DFT results

[transition-state theory on optB88-vdW//r2SCAN+rVV10] a-SiO2 (4.1 OH/nm²), reaction O-H* + MoO2Cl2 → O-MoO2Cl* + HCl at a full inhibitor layer of (dimethylamino)trimethylsilane (bound by SiMe3(NMe2) + H* → SiC3H9* + C2H7N; 2.8 per nm²), 1.45 nm² periodic slab, gas held at 10 Pa (remark: not checked against measurements; one patch of a glass that a learned potential made; the slab has a lower form; with estimated vibrations): log10 of the net rate per site in s⁻¹, ignoring competing reactions (250 °C) = -7.8, log10 of the net rate per site in s⁻¹, ignoring competing reactions (400 °C) = -6.3, log10 of the net rate per site in s⁻¹, ignoring competing reactions (550 °C) = -5.3